Relaxed structures from a DFT study of these cases:
- an As vacancy with added F near the interface of Al2O3 on cation-terminated In0.5Ga0.5As(001)
- an As vacancy near the interface of Al2O3 on cation-terminated In0.5Ga0.5As(001)

They can include metastable forms and reference structures, such as a clean host or a free molecule. Learned potentials proposed many of the starting structures, and made any amorphous part.

A periodic cell (Al58As47FGa28H2In28O98, charge +1, net moment 1 μB), relaxed in r2SCAN:
262
Lattice="11.849 0 0 0 11.7451 0 0.4268 0.5867 31.418" pbc="T T T"
In 6.538 5.652 0.012
In 0.476 0.13 0.055
Ga 9.104 3.157 0.096
O 7.894 10.623 0.137
Ga 2.67 3.339 0.234
In 11.451 6.627 0.274
In 6.149 0.09 0.459
Ga 8.995 9.302 0.849
Ga 2.92 9.192 0.852
As 4.4 4.772 1.508
As 7.664 1.842 1.66
As 10.27 4.737 1.657
As 7.551 7.493 1.736
As 1.699 1.691 1.817
As 1.564 7.499 1.837
As 10.568 10.812 1.88
As 4.434 10.655 2
In 0.072 3.248 3.104
In 5.945 3.308 3.07
Ga 9.046 0.402 3.216
Ga 3.134 6.117 3.179
Ga 8.903 6.106 3.234
In 6.019 8.991 3.267
In 0.108 9.16 3.314
Ga 3.027 0.38 3.387
As 1.719 4.667 4.611
As 7.662 10.57 4.602
As 4.484 1.834 4.705
As 10.334 1.878 4.708
As 7.544 4.665 4.694
As 4.363 7.624 4.73
As 10.325 7.606 4.658
As 1.703 10.597 4.804
In 6.072 0.284 6.099
Ga 3.065 3.26 6.133
In 0.129 6.158 6.084
Ga 8.991 9.113 6.101
In 11.916 0.376 6.174
Ga 8.953 3.268 6.176
In 6.005 6.174 6.172
Ga 3.052 9.116 6.212
As 7.616 1.764 7.627
As 1.687 1.854 7.638
As 4.406 4.697 7.636
As 10.375 4.724 7.604
As 1.679 7.62 7.626
As 7.643 7.66 7.6
As 4.449 10.606 7.602
As 10.319 10.594 7.592
Ga 3.071 0.353 9.021
In 6.041 9.129 9.047
In 11.904 9.109 9.035
Ga 8.983 0.309 9.082
In 6.02 3.235 9.09
Ga 3.042 6.152 9.076
Ga 9.034 6.193 9.053
In 11.949 3.314 9.16
As 1.665 10.629 10.426
As 7.671 4.719 10.507
As 4.48 7.58 10.479
As 7.599 10.592 10.543
As 4.404 1.779 10.557
As 10.367 1.757 10.568
As 10.357 7.66 10.584
As 1.657 4.842 10.679
Ga 3.074 9.124 11.717
In 11.946 0.246 12.024
In 6.017 0.311 12.022
Ga 2.989 3.224 11.984
Ga 9.023 3.273 11.995
In 6.128 6.204 11.995
Ga 8.931 9.103 11.988
In 11.992 6.404 12.234
F 1.856 7.989 12.633
As 4.351 10.455 13.321
As 4.551 4.598 13.361
As 1.657 1.772 13.48
As 7.675 1.793 13.467
As 10.322 10.488 13.451
As 10.376 4.721 13.567
As 7.662 7.612 13.552
Ga 2.993 11.886 14.755
In 5.984 9.133 14.86
Ga 9.014 12.007 14.9
In 5.989 3.087 15.017
In 11.79 3.07 15.025
In 11.603 8.745 14.951
Ga 3.528 5.781 15.143
Ga 9.012 6.12 15.102
As 1.483 10.483 16.098
As 4.557 1.264 16.29
As 1.983 4.33 16.255
As 7.466 10.738 16.294
As 4.5 7.578 16.432
As 7.649 4.486 16.501
As 10.394 1.478 16.572
As 10.354 7.332 16.788
Ga 2.811 9.045 17.502
Ga 8.775 9.084 17.476
Ga 3.188 2.607 17.674
In 6.5 6.413 17.779
Ga 8.896 2.793 18.014
In 0.53 12.038 18.07
O 1.497 7.826 18.199
In 1.613 5.77 18.25
In 6.146 12.071 18.313
O 7.37 8.162 18.39
O 1.646 2.036 18.616
O 7.862 1.484 18.941
O 4.348 3.336 18.937
H 9.639 3.699 19.025
O 2.964 10.087 18.964
O 8.725 10.174 19.112
O 3.358 6.003 19.525
O 4.375 0.743 19.592
Al 0.933 8.403 19.736
O 5.785 10.299 19.688
O 0.8 4.623 19.796
Al 4.628 4.817 19.796
O 6.057 5.863 19.779
Al 7.237 9.301 19.756
O 11.282 9.259 19.822
O 11.669 11.702 19.986
Al 1.188 2.912 20.094
Al 10.134 10.674 20.131
Al 4.062 10.807 20.104
Al 4.427 2.247 20.61
O 11.918 7.094 20.671
Al 8.032 1.492 20.763
O 11.488 2.507 20.812
O 6.31 2.241 20.911
O 2.313 8.353 20.872
Al 3.144 6.854 21.048
O 9.597 0.532 21.109
O 2.641 2.926 21.096
O 7.209 8.227 21.202
Al 0.491 5.536 21.27
O 4.771 4.046 21.382
Al 6.241 6.721 21.359
O 8.593 3.121 21.511
Al 10.903 8.43 21.459
O 9.52 9.669 21.508
Al 11.443 0.844 21.633
O 3.226 10.647 21.767
Al 10.322 3.301 21.94
Al 6.777 3.697 21.939
O 7.367 11.939 21.924
O 2.173 5.67 21.983
O 4.601 6.939 21.975
O 4.341 1.21 22.188
O 10.953 4.951 22.196
O 1.272 0.939 22.38
Al 3.1 4.081 22.448
O 6.96 5.455 22.365
Al 2.175 9.294 22.403
O 9.839 7.438 22.496
O 0.347 9.142 22.495
Al 6.016 1.088 22.641
Al 8.429 8.612 22.551
Al 9.002 11.481 22.807
Al 2.897 12.112 22.819
O 10.88 11.48 23.05
O 11.04 2.353 23.251
O 6.547 2.705 23.379
Al 10.272 6.054 23.486
O 1.616 3.771 23.593
O 2.881 8.106 23.572
O 4.179 4.757 23.709
O 8.528 10 23.734
Al 1.064 2.075 23.791
Al 3.809 6.564 23.838
Al 11.852 10.286 23.837
O 8.859 1.183 23.94
O 7.585 7.714 23.867
O 1.84 10.365 24.041
Al 7.258 6.014 24.068
O 8.953 5.201 24.242
O 6.195 0.466 24.391
O 2.817 1.31 24.352
O 11.759 6.381 24.414
Al 7.362 1.779 24.62
Al 1.187 5.126 24.726
O 5.301 6.826 24.727
Al 10.332 1.687 24.893
Al 2.423 8.986 25.054
Al 8.174 8.956 25.143
O 12.111 1.449 25.227
Al 5.062 4.619 25.247
O 2.634 5.971 25.238
O 11.04 9.579 25.227
O 6.813 4.788 25.258
O 6.363 9.557 25.42
O 9.486 7.585 25.56
Al 8.557 4.153 25.713
Al 11.414 7.794 25.699
O 10.259 3.373 25.773
Al 3.703 1.46 25.887
Al 5.413 8.166 25.902
Al 6.089 11.235 25.872
O 4.649 3.012 25.973
O 7.853 2.533 26.08
O 1.262 8.331 26.178
O 3.739 8.76 26.181
O 9.761 0.51 26.27
O 1.053 4.316 26.302
O 4.58 11.806 26.549
O 8.607 9.714 26.725
Al 10.298 10.522 26.705
Al 0.75 1.059 26.843
O 4.544 5.358 26.89
Al 2.635 5.115 27.021
O 11.161 6.581 27.043
O 2.405 1.498 27.126
Al 11.433 3.68 27.089
Al 9.394 6.663 27.062
O 6.6 7.471 27.075
O 12.107 11.185 27.06
O 6.957 12.068 27.215
O 8.747 5.05 27.257
Al 8.476 1.283 27.375
Al 2.613 8.114 27.571
Al 4.872 3.666 27.744
O 11.56 2.083 27.866
O 1.933 6.472 27.967
Al 5.618 6.335 28.116
Al 7.645 8.839 28.057
O 3.117 3.82 28.208
O 10.835 9.458 28.212
Al 12.126 6.223 28.446
O 4.186 7.574 28.373
O 6.071 9.712 28.446
Al 5.427 12.116 28.368
O 4.926 2.101 28.485
O 8.825 2.671 28.547
O 6.286 4.618 28.465
O 8.881 7.469 28.479
Al 12.222 10.427 28.62
Al 8.032 4.226 28.722
O 11.767 4.511 28.681
O 1.971 9.534 28.671
Al 3.092 1.961 28.762
O 9.249 12.052 28.818
Al 10.563 1.429 29.228
O 3.721 11.91 29.151
Al 5.196 8.567 29.424
Al 10.009 8.485 29.469
O 8.449 9.504 29.543
O 6.187 7.116 29.736
O 11.45 7.196 29.681
O 11.76 11.789 29.714
Al 3.029 10.477 29.755
Al 8.088 11.166 29.796
O 6.53 12.032 29.839
O 1.731 2.15 29.919
Al 0.647 3.556 30.021
O 8.335 4.765 30.433
O 10.901 2.697 30.569
O 4.177 9.378 30.578
H 4.139 3.294 30.677
O 1.496 4.677 31.065
O 10.483 8.834 31.185
O 2.137 10.785 31.239

A periodic cell (Al58As47FGa28H2In28O98, charge +2), relaxed in HSE06:
262
Lattice="11.849 0 0 0 11.7451 0 0.4268 0.5867 31.418" pbc="T T T"
In 0.484 0.122 0.048
In 6.512 5.644 0.012
Ga 9.09 3.154 0.083
O 7.866 10.603 0.131
Ga 2.655 3.326 0.222
In 11.433 6.621 0.272
In 6.144 0.075 0.459
Ga 2.917 9.186 0.83
Ga 8.973 9.288 0.83
As 4.397 4.752 1.512
As 7.651 1.831 1.656
As 10.263 4.729 1.655
As 7.533 7.478 1.735
As 1.686 1.683 1.816
As 1.548 7.499 1.826
As 10.557 10.799 1.863
As 4.432 10.643 1.999
In 0.059 3.239 3.092
In 5.941 3.293 3.063
Ga 9.038 0.394 3.199
Ga 3.121 6.114 3.157
Ga 8.893 6.096 3.226
In 6.013 8.981 3.258
In 0.095 9.155 3.297
Ga 3.022 0.374 3.376
As 1.703 4.664 4.597
As 7.649 10.564 4.596
As 4.479 1.83 4.703
As 10.327 1.869 4.7
As 7.531 4.655 4.689
As 4.353 7.618 4.716
As 10.314 7.605 4.65
As 1.686 10.591 4.789
In 6.066 0.28 6.085
Ga 3.054 3.264 6.115
In 0.108 6.146 6.057
In 5.984 6.163 6.143
Ga 8.98 9.111 6.09
In 11.902 0.363 6.152
Ga 8.943 3.258 6.164
Ga 3.046 9.117 6.185
As 7.602 1.757 7.623
As 1.666 1.851 7.616
As 4.397 4.699 7.633
As 10.363 4.722 7.595
As 1.659 7.619 7.594
As 7.611 7.649 7.579
As 4.442 10.602 7.594
As 10.318 10.588 7.592
Ga 3.069 0.371 8.986
Ga 3.011 6.164 9.038
Ga 8.996 6.185 9.023
In 6.038 9.129 9.029
In 11.895 9.08 9.01
Ga 8.975 0.304 9.07
In 6.007 3.231 9.073
In 11.934 3.303 9.131
As 1.626 10.647 10.41
As 7.648 4.712 10.5
As 4.46 7.563 10.496
As 10.317 7.658 10.548
As 7.585 10.59 10.54
As 4.403 1.773 10.551
As 10.358 1.76 10.558
As 1.668 4.818 10.654
Ga 3.32 9.388 11.546
In 6.044 0.345 12.016
In 11.938 0.283 12.031
Ga 2.998 3.214 11.986
Ga 8.99 3.251 11.989
In 6.137 6.195 12.008
Ga 8.918 9.102 11.982
In 11.798 6.188 12.099
As 4.558 4.592 13.36
As 4.392 10.507 13.371
As 10.304 10.521 13.426
As 1.65 1.789 13.49
As 7.659 1.803 13.486
As 7.658 7.617 13.548
As 10.31 4.667 13.589
F 0.703 7.612 13.569
Ga 2.996 11.939 14.788
In 6.01 9.128 14.885
Ga 8.996 12.013 14.902
In 5.997 3.106 15.036
In 11.799 3.085 15.041
Ga 8.997 6.136 15.105
In 11.553 8.932 15.055
Ga 3.569 5.734 15.186
As 1.534 10.521 16.169
As 4.587 1.278 16.312
As 1.986 4.324 16.285
As 7.47 10.739 16.316
As 4.518 7.57 16.432
As 7.65 4.512 16.518
As 10.383 1.5 16.563
As 10.384 7.356 16.748
Ga 2.841 9.016 17.547
Ga 8.786 9.077 17.493
Ga 3.202 2.595 17.715
In 6.501 6.423 17.815
Ga 8.892 2.802 18.04
In 0.483 0.344 18.077
O 1.503 7.816 18.22
In 1.636 5.76 18.289
In 6.169 12.07 18.349
O 7.388 8.162 18.406
O 1.645 2.038 18.632
O 7.871 1.49 18.958
O 4.352 3.345 18.958
H 9.649 3.726 19.028
O 3.095 10.056 18.969
O 8.757 10.166 19.107
O 3.364 6.005 19.547
O 4.404 0.751 19.6
O 5.852 10.336 19.721
O 0.809 4.618 19.815
Al 4.627 4.817 19.832
O 6.055 5.862 19.79
Al 0.919 8.369 19.761
Al 7.277 9.301 19.781
O 11.294 9.254 19.846
O 11.662 11.705 19.98
Al 1.2 2.907 20.121
Al 4.115 10.814 20.134
Al 10.147 10.667 20.153
Al 4.446 2.249 20.637
O 11.904 7.074 20.682
Al 8.043 1.493 20.787
O 11.494 2.503 20.82
O 6.325 2.25 20.922
O 2.307 8.349 20.875
O 9.602 0.522 21.119
O 2.654 2.923 21.113
Al 3.143 6.856 21.074
O 7.214 8.215 21.211
Al 0.492 5.526 21.292
O 4.776 4.039 21.406
Al 6.245 6.714 21.375
O 8.608 3.118 21.52
Al 10.901 8.422 21.477
O 9.51 9.647 21.501
Al 11.445 0.845 21.652
O 3.243 10.644 21.773
O 7.379 11.948 21.944
Al 10.333 3.294 21.955
Al 6.797 3.69 21.96
O 2.172 5.666 21.994
O 4.607 6.934 21.982
O 4.36 1.193 22.197
O 10.956 4.943 22.217
O 1.281 0.936 22.385
O 6.969 5.447 22.373
Al 2.179 9.296 22.404
Al 3.102 4.083 22.466
O 9.84 7.43 22.509
O 0.352 9.128 22.502
Al 8.431 8.6 22.564
Al 6.029 1.084 22.668
Al 9.01 11.479 22.823
Al 2.905 12.107 22.826
O 10.889 11.46 23.039
O 11.05 2.333 23.251
O 6.568 2.694 23.391
Al 10.274 6.054 23.507
O 1.619 3.768 23.602
O 2.886 8.1 23.564
O 4.18 4.764 23.72
O 8.535 9.99 23.734
Al 1.074 2.07 23.797
Al 11.859 10.275 23.839
Al 3.812 6.565 23.855
O 7.583 7.711 23.877
O 8.879 1.174 23.955
O 1.847 10.356 24.03
Al 7.269 6.009 24.078
O 8.954 5.2 24.254
O 6.214 0.463 24.409
O 2.824 1.307 24.356
O 11.764 6.378 24.422
Al 7.383 1.77 24.632
Al 1.193 5.128 24.733
O 5.3 6.824 24.744
Al 10.339 1.695 24.915
Al 2.428 8.978 25.044
Al 8.18 8.955 25.149
O 12.116 1.459 25.234
O 2.636 5.972 25.243
O 11.051 9.581 25.233
Al 5.063 4.638 25.259
O 6.815 4.788 25.263
O 6.372 9.562 25.435
O 9.494 7.585 25.557
Al 8.561 4.156 25.725
Al 11.42 7.797 25.702
O 10.267 3.382 25.779
Al 3.707 1.474 25.896
Al 5.419 8.17 25.914
Al 6.101 11.239 25.894
O 4.641 3.031 25.981
O 7.87 2.534 26.082
O 1.271 8.333 26.171
O 3.743 8.77 26.169
O 9.769 0.519 26.289
O 1.056 4.328 26.309
O 4.596 11.831 26.56
O 8.621 9.716 26.723
Al 10.309 10.527 26.708
Al 0.752 1.071 26.85
O 4.542 5.369 26.9
Al 2.635 5.126 27.026
O 11.164 6.594 27.047
O 2.407 1.506 27.129
Al 11.439 3.691 27.094
Al 9.4 6.671 27.063
O 6.61 7.476 27.081
O 12.11 11.198 27.06
O 6.966 12.079 27.231
O 8.749 5.061 27.262
Al 8.484 1.296 27.389
Al 2.619 8.126 27.562
Al 4.864 3.684 27.747
O 11.567 2.097 27.874
O 1.94 6.486 27.969
Al 5.621 6.344 28.116
Al 7.661 8.845 28.056
O 3.113 3.833 28.212
O 10.849 9.47 28.214
Al 12.134 6.233 28.444
O 4.195 7.594 28.354
Al 5.429 12.153 28.371
O 4.921 2.126 28.495
O 8.818 2.688 28.549
O 6.282 4.63 28.465
O 8.891 7.477 28.479
O 6.1 9.711 28.46
Al 12.232 10.44 28.615
Al 8.024 4.237 28.723
O 11.772 4.523 28.682
O 1.981 9.552 28.658
Al 3.091 1.977 28.762
O 9.245 12.074 28.839
O 3.728 11.927 29.148
Al 10.572 1.433 29.23
Al 5.204 8.572 29.415
Al 10.021 8.492 29.463
O 8.471 9.517 29.533
O 6.169 7.111 29.747
O 11.467 7.206 29.683
Al 3.041 10.49 29.739
O 11.768 11.797 29.713
Al 8.073 11.169 29.784
O 6.523 12.049 29.844
O 1.732 2.157 29.924
Al 0.642 3.557 30.017
O 8.312 4.766 30.443
O 10.892 2.706 30.565
O 4.179 9.384 30.564
H 4.147 3.283 30.684
O 1.485 4.667 31.072
O 10.467 8.81 31.191
O 2.148 10.792 31.223

A periodic cell (Al58As47FGa28H2In28O98, charge +2), relaxed in HSE06:
262
Lattice="11.849 0 0 0 11.7451 0 0.4268 0.5867 31.418" pbc="T T T"
In 0.488 0.118 0.046
In 6.516 5.641 0.009
Ga 9.094 3.15 0.08
O 7.879 10.602 0.128
Ga 2.657 3.321 0.216
In 11.442 6.614 0.267
In 6.156 0.07 0.461
Ga 2.925 9.18 0.829
Ga 8.983 9.284 0.827
As 4.41 4.739 1.511
As 7.668 1.822 1.66
As 10.278 4.718 1.653
As 7.549 7.468 1.734
As 1.701 1.674 1.814
As 1.566 7.483 1.822
As 10.571 10.788 1.866
As 4.449 10.629 1.999
In 0.075 3.227 3.093
In 5.959 3.285 3.063
Ga 9.056 0.383 3.204
Ga 3.144 6.102 3.159
Ga 8.912 6.086 3.223
In 6.032 8.97 3.26
In 0.113 9.137 3.291
Ga 3.041 0.363 3.372
As 1.725 4.65 4.597
As 7.673 10.546 4.603
As 4.503 1.814 4.7
As 10.353 1.85 4.706
As 7.559 4.639 4.689
As 4.389 7.595 4.726
As 10.336 7.589 4.652
As 1.714 10.567 4.779
In 6.091 0.267 6.086
In 11.928 0.327 6.145
Ga 3.083 3.251 6.109
In 0.132 6.131 6.059
Ga 9.008 9.093 6.099
Ga 8.967 3.242 6.167
In 6.035 6.151 6.158
Ga 3.076 9.099 6.18
As 7.632 1.737 7.627
As 1.704 1.81 7.593
As 4.436 4.683 7.627
As 10.39 4.705 7.6
As 1.681 7.609 7.59
As 7.67 7.627 7.613
As 4.478 10.574 7.592
As 10.347 10.561 7.607
Ga 3.108 0.344 8.978
Ga 3.051 6.16 9.015
In 6.077 9.11 9.037
In 11.925 9.056 9.033
Ga 9 0.278 9.08
In 6.045 3.219 9.075
In 11.949 3.237 9.092
Ga 9.065 6.169 9.075
As 1.651 10.64 10.413
As 4.458 1.727 10.536
As 7.675 4.704 10.517
As 4.484 7.553 10.493
As 10.376 1.74 10.568
As 1.741 4.715 10.568
As 10.438 7.608 10.645
As 7.639 10.547 10.561
Ga 3.353 9.386 11.54
In 6.094 0.32 12.021
In 11.982 0.291 12.043
Ga 3.08 3.182 11.965
Ga 9.013 3.245 12.001
In 6.122 6.152 12.023
Ga 8.955 9.043 12.017
In 11.951 5.994 12.102
As 4.519 4.603 13.38
As 4.393 10.526 13.367
As 10.312 10.536 13.427
As 1.651 1.834 13.487
As 7.647 1.836 13.5
As 10.327 4.665 13.626
As 7.623 7.619 13.558
F 1.741 6.743 13.776
Ga 3.128 5.948 14.832
Ga 3 11.991 14.763
Ga 8.965 0.288 14.899
In 5.954 9.121 14.912
In 5.964 3.165 15.041
In 11.801 3.095 15.112
Ga 8.972 6.166 15.097
In 11.396 9.218 15.358
As 1.569 10.613 16.237
As 4.582 1.308 16.313
As 1.974 4.351 16.264
As 4.379 7.526 16.315
As 7.435 10.752 16.305
As 7.627 4.553 16.525
As 10.345 1.499 16.578
As 10.337 7.367 16.79
Ga 2.848 9.006 17.545
Ga 8.71 9.086 17.503
Ga 3.183 2.646 17.685
In 6.371 6.458 17.761
Ga 8.86 2.825 18.044
In 0.46 0.403 18.107
O 1.476 7.831 18.213
In 1.617 5.772 18.274
In 6.14 0.346 18.354
O 7.287 8.187 18.383
O 1.632 2.088 18.623
O 7.85 1.5 18.957
O 4.335 3.358 18.951
H 9.634 3.74 19.027
O 3.109 10.028 18.976
O 8.726 10.153 19.119
O 3.34 6.015 19.543
O 4.37 0.761 19.599
O 5.836 10.368 19.738
O 0.793 4.641 19.814
Al 4.606 4.828 19.826
O 6.025 5.883 19.765
Al 0.901 8.38 19.759
Al 7.234 9.307 19.782
O 11.275 9.265 19.844
O 11.65 11.712 19.996
Al 1.187 2.935 20.121
Al 4.097 10.824 20.139
Al 10.128 10.673 20.155
Al 4.424 2.258 20.632
O 11.884 7.088 20.683
Al 8.026 1.498 20.787
O 11.482 2.515 20.814
O 6.306 2.252 20.92
O 2.285 8.355 20.877
O 9.585 0.53 21.117
O 2.639 2.937 21.114
Al 3.127 6.865 21.071
O 7.2 8.219 21.207
Al 0.477 5.542 21.294
O 4.765 4.049 21.399
Al 6.229 6.717 21.358
O 8.592 3.125 21.515
Al 10.887 8.433 21.479
O 9.499 9.66 21.511
Al 11.43 0.859 21.66
O 3.226 10.65 21.775
Al 10.318 3.304 21.95
O 7.365 11.955 21.946
Al 6.778 3.696 21.953
O 2.158 5.677 21.997
O 4.593 6.94 21.975
O 4.343 1.202 22.195
O 10.943 4.951 22.216
O 1.269 0.945 22.387
O 6.955 5.455 22.361
Al 2.163 9.302 22.405
Al 3.089 4.094 22.465
O 9.826 7.438 22.509
O 0.337 9.138 22.504
Al 8.416 8.607 22.563
Al 6.012 1.092 22.664
Al 8.995 11.484 22.823
Al 2.892 12.113 22.827
O 10.874 11.471 23.047
O 11.038 2.337 23.242
O 6.552 2.703 23.388
Al 10.262 6.063 23.507
O 1.609 3.776 23.603
O 2.875 8.107 23.564
O 4.171 4.77 23.716
O 8.52 9.996 23.736
Al 1.067 2.078 23.797
Al 11.846 10.284 23.841
Al 3.802 6.572 23.852
O 7.573 7.715 23.878
O 8.865 1.182 23.953
O 1.835 10.363 24.034
Al 7.257 6.013 24.07
O 8.943 5.203 24.249
O 6.199 0.472 24.408
O 2.814 1.311 24.358
O 11.755 6.385 24.42
Al 7.369 1.778 24.628
Al 1.183 5.135 24.733
O 5.291 6.83 24.741
Al 10.328 1.696 24.908
Al 2.419 8.984 25.045
Al 8.172 8.957 25.15
O 12.106 1.466 25.231
O 2.629 5.976 25.242
O 11.042 9.584 25.233
Al 5.054 4.64 25.255
O 6.806 4.792 25.256
O 6.365 9.566 25.437
O 9.488 7.586 25.555
Al 8.552 4.159 25.72
Al 11.413 7.801 25.702
O 10.258 3.384 25.775
Al 3.703 1.474 25.894
Al 5.412 8.173 25.913
Al 6.094 11.243 25.89
O 4.635 3.032 25.978
O 7.859 2.538 26.08
O 1.263 8.336 26.173
O 3.736 8.773 26.168
O 9.762 0.52 26.283
O 1.048 4.331 26.307
O 4.591 11.832 26.561
O 8.617 9.716 26.724
Al 10.302 10.529 26.707
Al 0.747 1.073 26.845
O 4.538 5.369 26.898
Al 2.63 5.126 27.023
O 11.158 6.593 27.044
O 2.402 1.505 27.128
Al 11.431 3.691 27.09
Al 9.394 6.671 27.06
O 6.606 7.477 27.079
O 12.103 11.2 27.058
O 6.961 12.081 27.229
O 8.743 5.06 27.259
Al 8.48 1.298 27.384
Al 2.615 8.126 27.56
Al 4.861 3.684 27.743
O 11.563 2.097 27.871
O 1.937 6.486 27.967
Al 5.619 6.343 28.113
Al 7.66 8.843 28.057
O 3.109 3.832 28.208
O 10.848 9.468 28.212
Al 12.13 6.231 28.439
O 4.194 7.594 28.351
Al 5.429 12.153 28.372
O 4.919 2.126 28.492
O 8.813 2.686 28.546
O 6.279 4.63 28.462
O 8.889 7.475 28.479
O 6.101 9.711 28.463
Al 12.23 10.439 28.61
Al 8.021 4.235 28.72
O 11.768 4.521 28.68
O 1.979 9.553 28.657
Al 3.089 1.975 28.759
O 9.246 12.071 28.832
O 3.728 11.926 29.149
Al 10.573 1.429 29.227
Al 5.203 8.57 29.413
Al 10.023 8.489 29.461
O 8.473 9.513 29.534
O 6.167 7.107 29.746
O 11.466 7.202 29.68
Al 3.041 10.489 29.739
O 11.769 11.795 29.712
Al 8.077 11.167 29.781
O 6.528 12.049 29.845
O 1.732 2.155 29.924
Al 0.641 3.555 30.013
O 8.313 4.761 30.441
O 10.893 2.703 30.561
O 4.179 9.381 30.561
H 4.148 3.29 30.671
O 1.486 4.663 31.07
O 10.477 8.807 31.188
O 2.154 10.789 31.227
